{"formula": "WMoS₂Te₂", "sg": "No. 6", "xc": "PBE+D3(BJ)", "cell length a [Å]": 6.254, "length of lattice vector b [Å]": 3.194, "c-axis lattice parameter [Å]": 13.00, "theoretical density [g/cm^3]": 7.780, "avg. NN distance rNN [Å]": 2.527, "angle between the a and c axes of the conventional cell [degrees]": 100.1}
{"formula": "half-Heusler yttrium platinum antimonide", "xc": "r²SCAN", "formation energy [eV/atom]": -1.38}
{"formula": "NbSiC₂", "sg": "No. 160", "case": "neutral O interstitial defect, 28 atoms per supercell, pure elements as reference", "xc": "GGA-PBEsol", "ΔEf [eV]": -1.34}
{"formula": "Mo2S3Te", "sg": "P3m1", "case": "neutral Mo vacancy (next to 3 S and 3 Te), 24-atom cell", "xc": "PBE+D3(BJ)", "average outward relaxation of the first-neighbor shell around the defect [Å]": -0.069, "largest host-atom relaxation distance [Å]": 0.140}
{"formula": "Cu2Al3", "sg": "I4/mmm", "xc": "PET-MAD-S 1.6 (machine-learned potential)", "average volume per atom [A^3/atom]": 13.7}
{"formula": "Heusler MnCo₂Sb", "sg": "No. 225", "case": "(110) slab, film 8.4 angstroms in thickness", "xc": "MACE-MPA-0 (machine-learned potential)", "γ_surf [J/m2]": 1.05}
{"formula": "ordered Ga₀.₅Al₀.₅Sb", "sg": "No. 156", "case": "(11-20) slab, film 4.3 angstroms in thickness", "xc": "HSE06@PBE", "electron affinity (EA) [eV]": 3.56}
{"formula": "Tl3Cl2I", "sg": "P-6m2", "case": "(11-20) surface, 6.9 Å film", "xc": "PBE0@PBE", "electron affinity (EA) [eV]": 2.41}